First-principles data

Formula, System, Theory, Remark, gas-phase ΔEel part of the activation Gibbs energy at 25 °C [kJ mol⁻¹], "ΔΔG‡_solv (continuum model, 25 °C) [kJ mol⁻¹]", ΔZPE term of the free-energy barrier ΔG‡ at 25 °C [kJ mol⁻¹], ΔH_therm contribution to ΔG‡(25 °C) [kJ mol⁻¹], Entropic contribution (−TΔS‡) to the Gibbs free energy of activation at 25 °C [kJ mol⁻¹]
aqueous hydrolysis of the silicon–nitrogen bond by H2O in silicon nitride modeled as the SiF₃-NHSiF₃ cluster, "associative mechanism, in pure water, 3 extra water molecules treated explicitly", ωB97M-V/SMD//B3LYP-D4, this method missed its lab check; ωB97M-V's Si-N barriers are far below those from measured etch rates, 57.1, -14.3, -9.4, -1.0, 2.5
aqueous oxidation of the Ge-Ge bond of Ge(OGeH3)2(GeH3)-GeH3 (a cluster model of germanium under its native oxide) by HO2⁻, "stepwise oxidation mechanism, 3 additional explicit waters, etchant concentration 1 mol/L", ωB97M-V/SMD//B3LYP-D4, this method missed its lab check; ωB97M-V's barriers for Ge and SiGe are far above those from measured etch rates, -85.5, 95.4, 6.1, -0.4, 58.9
acid hydrolysis of the Si-O bond in SiH₃-OH by aqueous H₃O⁺, "associative pathway, 3 additional explicit waters, etchant concentration 1 mol/L", ωB97M-V/SMD//B3LYP-D4, "this method missed its lab check; probably too high, as the hydronium must stay beside the bond", -53.6, 42.1, 12.8, -0.8, 46.0
"Si-Ge bond breaking by H2O, with assistance from H₃PO₄, in the water-solvated Si(OH)₃-GeH₃ cluster model of SiGe", "associative pathway, 3 additional explicit waters, etchant concentration 1 mol/L", ωB97M-V/SMD//B3LYP-D4, this method missed its lab check; ωB97M-V's barriers for Ge and SiGe are far above those from measured etch rates, -3.4, 30.1, 5.5, -3.1, 60.6